Crystal; System; Theory; Remark; Quadrupole coupling C_Q of ¹¹⁵In [MHz]
non-crystalline In-Ga oxide of metal composition In:Ga = 3:1; "In atom (bonded to 6 O; 2.66 Å from the defect) at an O vacancy (charge 0; the missing O was bonded to 2 In and 2 Ga; nearest metals Ga at 1.5 Å, Ga at 1.7 Å, In at 2.5 Å, In at 2.7 Å and In at 3.6 Å)"; HSE06 on r2SCAN geometries; "such values missed their lab check, which had only other elements; a learned potential made the glass"; 264